Within PBEsol+DMFT, orthorhombic VMo<sub>2</sub> [Cmcm, #63] is found to have a largest persistent d-electron local moment in the paramagnet of 0.111 μ_B, a maximum short-time (τ = 0) d-shell moment of 1.844 μ_B and a quasiparticle mass enhancement of 1.162. pyrite-type nickel disulfide was studied in PBEsol+DMFT, where its largest persistent d-electron local moment in the paramagnet equals 0.412 μ_B, its maximum short-time (τ = 0) d-shell moment equals 1.123 μ_B and its quasiparticle mass enhancement equals 1.764. antiperovskite Mn<sub>3</sub>PtN [Pm-3m, #221] (cell parameters taken from Mn<sub>3</sub>CuN) was studied in PBEsol+DMFT, where its largest persistent d-electron local moment in the paramagnet equals 3.445 μ_B and its maximum short-time (τ = 0) d-shell moment equals 3.639 μ_B. Ta3TiC2 [P-3m1] was studied in PBEsol+DMFT, where its largest persistent d-electron local moment in the paramagnet equals 0.083 μ_B, its maximum short-time (τ = 0) d-shell moment equals 1.537 μ_B and its quasiparticle mass enhancement equals 1.035. Within PBEsol+DMFT, orthorhombic HfTiW [Imma, #74] is found to have a largest persistent d-electron local moment in the paramagnet of 0.174 μ_B, a maximum short-time (τ = 0) d-shell moment of 1.612 μ_B and a quasiparticle mass enhancement of 1.066. Within PBEsol+DMFT, half-Heusler CoNbSb is found to have a largest persistent d-electron local moment in the paramagnet of 0.258 μ_B, a maximum short-time (τ = 0) d-shell moment of 1.763 μ_B and a quasiparticle mass enhancement of 1.234. Within PBEsol+DMFT, Ba3FeBi2O9 [P-3m1] (+6.75% shear strain between [11-20] and [1-100]) is found to have a largest persistent d-electron local moment in the paramagnet of 4.436 μ_B and a maximum short-time (τ = 0) d-shell moment of 4.503 μ_B. monoclinic VWCN [Pm, #6] was studied in PBEsol+DMFT, where its largest persistent d-electron local moment in the paramagnet equals 0.042 μ_B, its maximum short-time (τ = 0) d-shell moment equals 1.712 μ_B and its quasiparticle mass enhancement equals 1.144.